## ZnSnSbP (space group Cc, No. 9)
r2SCAN meta-GGA results
r2SCAN electron-phonon coupling constant λ at a doping of 0.1 holes per atom: 0.40
logarithmic average frequency of the Eliashberg function α²F(ω) from r2SCAN with 0.1 doped holes per atom: 11.8 meV
r2SCAN superconducting transition temperature from anisotropic theory with 0.1 holes per atom: 0.5 K
r2SCAN superconducting transition temperature at a doping of 0.1 holes per atom: 0.5 K

## ordered Cd$_{0.8}$Zn$_{0.2}$S (space group R3m, No. 160)
r2SCAN meta-GGA results
r2SCAN electron-phonon coupling constant λ at a doping of 0.1 holes per atom: 0.18
logarithmic average frequency of the Eliashberg function α²F(ω) from r2SCAN with 0.1 doped holes per atom: 8.5 meV
r2SCAN superconducting transition temperature from anisotropic theory with 0.1 holes per atom: 0.0 K
r2SCAN superconducting transition temperature at a doping of 0.1 holes per atom: 0.0 K

## AgHg$_{2}$GaTe$_{4}$ (space group I$\bar{4}$2m, No. 121)
r2SCAN meta-GGA results
r2SCAN electron-phonon coupling constant λ at a doping of 0.1 holes per atom: 0.32
logarithmic average frequency of the Eliashberg function α²F(ω) from r2SCAN with 0.1 doped holes per atom: 5.7 meV
r2SCAN superconducting transition temperature from anisotropic theory with 0.1 holes per atom: 0.0 K
r2SCAN superconducting transition temperature at a doping of 0.1 holes per atom: 0.0 K

## ordered Mg$_{0.25}$Zn$_{0.75}$Te (space group I$\bar{4}$2m, No. 121)
r2SCAN meta-GGA results
r2SCAN electron-phonon coupling constant λ at a doping of 0.1 holes per atom: 0.31
logarithmic average frequency of the Eliashberg function α²F(ω) from r2SCAN with 0.1 doped holes per atom: 8.3 meV
r2SCAN superconducting transition temperature from anisotropic theory with 0.1 holes per atom: 0.0 K
r2SCAN superconducting transition temperature at a doping of 0.1 holes per atom: 0.0 K